First-principles data

| Compound | Space group | Case | Method | Remark | Magnetic moment [μB/atom] |
|---|---|---|---|---|---|
| hexagonal AgCuFe₂O₄ | P-6m2, #187 | - | DFT-HSE06 | - | 1.25 |
| tetragonal Ca₂LuRuO₆ | P4/mmm, #123 | - | DFT-HSE06 | - | 0.29 |
| cubic NbCoNiAl | F-43m, #216 | - | DFT-r2SCAN | doubtful | 0.37 |
| monoclinic MnCo₄Pt | P2/m, #10 | +3% uniaxial strain along [100] | DFT-PBEsol | - | 1.65 |
| ScVCr2O6 | R3 | - | LAK | not the ground state | 0.80 |
| FeNi2Ag | P4/mmm | on the lattice of FePd2Ag | DFT-PBEsol | - | 1.02 |
| ZrV2O6 | Cm | spins up-up-down | DFT-r2SCAN | - | 0.07 |
| Sr2CoIn2O6 | C2/m | - | PBEsol+SOC | - | 0.28 |